First-principles data

crystal & symmetry & case & method & remark & result \\
\hline
α-Al$_{2}$O$_{3}$ & No. 167 & complex formed by a zinc dopant on an aluminum site and a fluorine dopant on an oxygen site, charge -1, spin 1/2, about C1 symmetry, nucleus: O with 4 Al at 1.86 to 1.98 Å, 3.17 Å from the atom with the most spin & PBEsol on HSE06 geometries & this charge is never the stable one & isotropic hyperfine interaction with the oxygen-17 nucleus -93.6 MHz; anisotropic part b of the ¹⁷O hyperfine interaction (A∥ = a$_{iso}$ + 2b) -4.77 MHz; ¹⁷O quadrupole coupling constant 2.15 MHz; net spin within the atom's Voronoi cell 0.062 electrons \\
monoclinic HfO2 & P21/c & La on Hf's site next to Sn on Hf's site, charge 0, spin 1/2, about C1 symmetry, nucleus: O with 1 Sn at 2.00 Å, 1 Hf at 2.09 Å, 1 O at 2.14 Å and 1 La at 2.41 Å, 2.14 Å from the atom with the most spin & DD-PBE0 on HSE06 geometries & - & isotropic hyperfine interaction with the oxygen-17 nucleus -51.5 MHz; anisotropic part b of the ¹⁷O hyperfine interaction (A∥ = a$_{iso}$ + 2b) -61.8 MHz; ¹⁷O quadrupole coupling constant 6.00 MHz; net spin within the atom's Voronoi cell 0.371 electrons \\
monoclinic ZrO$_{2}$ & No. 14 & complex formed by a silicon dopant on a zirconium site and a silicon dopant on a zirconium site, charge +1, spin 1/2, about C1 symmetry, nucleus: O with 1 O at 2.13 Å and 3 Zr at 2.16 to 2.21 Å, with the most spin & HSE06 hybrid DFT & - & isotropic hyperfine interaction with the oxygen-17 nucleus -79.6 MHz; anisotropic part b of the ¹⁷O hyperfine interaction (A∥ = a$_{iso}$ + 2b) -96.0 MHz; ¹⁷O quadrupole coupling constant -8.76 MHz; asymmetry parameter of the electric-field-gradient (EFG) tensor 0.10; net spin within the atom's Voronoi cell 0.599 electrons; net s-electron spin within the atom's projector augmented-wave sphere 0.014 electrons \\